Crystal  Space group  System  Method  Remark  Result
CuPt-ordered Ga2PAs  R3m  on the lattice of Al2PAs  PBEsol  without LO-TO splitting  highest phonon wavenumber at q = 0 (without LO–TO splitting) 344 cm^-1
Pd2PtTiSi4  Pm  -  PBEsol  -  shortest Si–X distance (X in the first shell) 2.420 Å; longest Si bond length in the first coordination shell 2.714 Å